Calculated properties

Zr3Ba8Sb4O24 (space group I4/mmm, #139) / r2SCAN meta-GGA / m_e*: 0.59 m₀
Ag2BaGeSe2S2 (space group C2, #5) / r2SCAN+rVV10 / m_e*: 0.37 m₀
ScLi2SbSe4 (space group P2/m, #10) / r2SCAN meta-GGA / m_e*: 0.84 m₀
KLuC2O6 (space group C2/c, #15) / r2SCAN meta-GGA / m_e*: 1.30 m₀
CsAg2AuS2 (space group C2/m) / r2SCAN+rVV10 / m_e*: 0.54 m₀
Na2BeB2O5 (space group C2/c) / r2SCAN meta-GGA / m_e*: 0.56 m₀
CrAl2AcO6 (space group C2/c, #15) / r2SCAN+U / m_e*: 3.00 m₀
La3TiO6 (space group Cmc21) / r2SCAN+U / m_e*: 2.00 m₀